Calculations on a native oxygen interstitial in monoclinic LaTaO4 with r2SCAN with HSE06 band edges (remark: further charges may be stable) yield a zero-phonon line for electron capture in charge state -1 of 2.52 eV, an E_rel (e⁻ capture at q = -1) of 1.10 eV, a peak emission energy Eem for electron capture at charge -1 (if radiative) of 1.42 eV and an emission linewidth at room temperature for electron capture by the -1 charge state of 0.70 eV.
Calculations on copper incorporated on the magnesium sublattice in MgSeO3 in Pnma with r2SCAN with HSE06 band edges yield a zero-phonon line for hole capture in charge state -1 of 2.81 eV, a reorganisation energy λ for hole capture by a centre of charge -1 of 0.78 eV, an average phonon energy for hole capture in charge state -1 of 55 meV, a free-to-bound emission peak (radiative hole capture, initial q = -1) of 2.03 eV and an emission bandwidth at room temperature for hole capture by a center of charge -1 of 0.55 eV.
Calculations on a tungsten antisite on the zinc site in Sr2ZnWO6 in P21/c with r2SCAN with HSE06 band edges (remark: further charges may be stable; The perfect crystal gains by a distortion that a defect or a carrier set off in another calculation, so it is probably unstable at 0 K, and these numbers are for the undistorted form) yield a zero-phonon line for hole capture in charge state +1 of 3.60 eV, a reorganisation energy λ for hole capture by a centre of charge +1 of 0.66 eV, an average phonon energy for hole capture in charge state +1 of 64 meV, a Huang–Rhys factor (lower bound) for hole capture in the +1 charge state of 10.4, a classical hole capture barrier from the configuration coordinate diagram (initial charge +1) of 3.28 eV and a free-to-bound emission peak (radiative hole capture, initial q = +1) of 2.94 eV.
With r2SCAN+rVV10 with HSE06 band edges, we obtain for a native cadmium interstitial in ordered Mg0.25Cd0.75Te in P-43m (remark: further charges may be stable) a zero-phonon line for hole capture in charge state 0 of 1.53 eV, a reorganisation energy λ for hole capture by a centre of charge 0 of 0.23 eV, an average phonon energy for hole capture in charge state 0 of 18 meV, a free-to-bound emission peak (radiative hole capture, initial q = 0) of 1.30 eV and an emission bandwidth at room temperature for hole capture by a center of charge 0 of 0.26 eV.
Calculations on an oxygen-site vacancy in BaNb2O4 in Pbcm (site 4d at 0.48 0.65 0.25) with r2SCAN with HSE06 band edges yield a zero-phonon line for hole capture in charge state -1 of 1.09 eV and a free-to-bound emission peak (radiative hole capture, initial q = -1) of 0.88 eV.
Calculations on Si on V's site in BaV8O21 in P-1 (site 2i at 0.46 0.18 0.08) with r2SCAN with HSE06 band edges (remark: further charges may be stable) yield a zero-phonon line for hole capture in charge state -1 of 1.55 eV.
Calculations on cobalt incorporated on the magnesium sublattice in alpha-Mg2V2O7 in P21/c (site 4e at 0.15 0.12 0.46) with r2SCAN with HSE06 band edges yield a zero-phonon line for electron capture in charge state +2 of 4.03 eV, an E_rel (e⁻ capture at q = +2) of 0.52 eV, a ⟨ħω⟩ (e⁻ capture, initial q = +2) of 96 meV, a peak emission energy Eem for electron capture at charge +2 (if radiative) of 3.51 eV and an emission linewidth at room temperature for electron capture by the +2 charge state of 0.54 eV.
Calculations on interstitial Bi in Bi2O3 in P21/c with r2SCAN with HSE06 band edges (remark: further charges may be stable) yield a zero-phonon line for hole capture in charge state +1 of 1.70 eV, a reorganisation energy λ for hole capture by a centre of charge +1 of 0.68 eV, an average phonon energy for hole capture in charge state +1 of 37 meV, a Huang–Rhys factor (lower bound) for hole capture in the +1 charge state of 18.5, a classical hole capture barrier from the configuration coordinate diagram (initial charge +1) of 0.37 eV and a free-to-bound emission peak (radiative hole capture, initial q = +1) of 1.01 eV.
With r2SCAN with HSE06 band edges, we obtain for C on O's site in Bi2O2(SO4) in C2/c (site 8f at 0.09 0.36 0.78) (remark: further charges may be stable) a zero-phonon line for electron capture in charge state -1 of 2.05 eV, an E_rel (e⁻ capture at q = -1) of 1.04 eV, a ⟨ħω⟩ (e⁻ capture, initial q = -1) of 59 meV, a S (Huang–Rhys, lower bound) for e⁻ capture at q = -1 of 17.6, a classical electron capture barrier ΔEb (initial charge -1) of 0.24 eV and a peak emission energy Eem for electron capture at charge -1 (if radiative) of 1.01 eV.
Calculations on tungsten incorporated on the niobium sublattice in Nb2O2(Se2O5)(SeO3)2 in Pc (site 2a at 0 0.0 0) with r2SCAN with HSE06 band edges yield a zero-phonon line for hole capture in charge state -1 of 2.52 eV, a reorganisation energy λ for hole capture by a centre of charge -1 of 0.66 eV, an average phonon energy for hole capture in charge state -1 of 79 meV, a free-to-bound emission peak (radiative hole capture, initial q = -1) of 1.86 eV and an emission bandwidth at room temperature for hole capture by a center of charge -1 of 0.56 eV.
With HSE06 hybrid DFT, we obtain for a tantalum interstitial defect in GaAs a zero-phonon line for hole capture in charge state +1 of 0.89 eV, a reorganisation energy λ for hole capture by a centre of charge +1 of 0.22 eV, an average phonon energy for hole capture in charge state +1 of 23 meV, a free-to-bound emission peak (radiative hole capture, initial q = +1) of 0.67 eV and an emission bandwidth at room temperature for hole capture by a center of charge +1 of 0.26 eV.
Calculations on a titanium interstitial defect in monoclinic ZrO2 in P21/c with DD-RSH-CAM yield a zero-phonon line for hole capture in charge state +3 of 3.16 eV, a reorganisation energy λ for hole capture by a centre of charge +3 of 1.41 eV, an average phonon energy for hole capture in charge state +3 of 68 meV, a Huang–Rhys factor (lower bound) for hole capture in the +3 charge state of 20.8, a classical hole capture barrier from the configuration coordinate diagram (initial charge +3) of 0.55 eV and a free-to-bound emission peak (radiative hole capture, initial q = +3) of 1.75 eV.
Calculations on a hydrogen interstitial defect in MgB12C2 in Imma with r2SCAN with HSE06 band edges yield a zero-phonon line for hole capture in charge state 0 of 1.56 eV, a reorganisation energy λ for hole capture by a centre of charge 0 of 0.28 eV, an average phonon energy for hole capture in charge state 0 of 74 meV, a free-to-bound emission peak (radiative hole capture, initial q = 0) of 1.29 eV and an emission bandwidth at room temperature for hole capture by a center of charge 0 of 0.36 eV.
With HSE06 hybrid DFT, we obtain for a selenium-site vacancy in gamma-GaSe (site 3a at 0 0 0.48) (remark: further charges may be stable) a zero-phonon line for hole capture in charge state -1 of 1.20 eV, a reorganisation energy λ for hole capture by a centre of charge -1 of 0.43 eV, an average phonon energy for hole capture in charge state -1 of 19 meV, a Huang–Rhys factor (lower bound) for hole capture in the -1 charge state of 23.1, a classical hole capture barrier from the configuration coordinate diagram (initial charge -1) of 0.34 eV and a free-to-bound emission peak (radiative hole capture, initial q = -1) of 0.77 eV.
With r2SCAN with HSE06 band edges, we obtain for vanadium incorporated on the magnesium sublattice in MgSe2O5 in Pbcn a zero-phonon line for hole capture in charge state 0 of 2.73 eV, a reorganisation energy λ for hole capture by a centre of charge 0 of 0.86 eV, an average phonon energy for hole capture in charge state 0 of 74 meV, a Huang–Rhys factor (lower bound) for hole capture in the 0 charge state of 11.5, a classical hole capture barrier from the configuration coordinate diagram (initial charge 0) of 1.03 eV and a free-to-bound emission peak (radiative hole capture, initial q = 0) of 1.87 eV.
With r2SCAN with HSE06 band edges, we obtain for a barium antisite on the sodium site in NaBaP3O9 in P212121 a zero-phonon line for hole capture in charge state -1 of 4.77 eV, a reorganisation energy λ for hole capture by a centre of charge -1 of 1.71 eV, an average phonon energy for hole capture in charge state -1 of 69 meV, a classical hole capture barrier from the configuration coordinate diagram (initial charge -1) of 1.37 eV, a free-to-bound emission peak (radiative hole capture, initial q = -1) of 3.06 eV and an emission bandwidth at room temperature for hole capture by a center of charge -1 of 0.87 eV.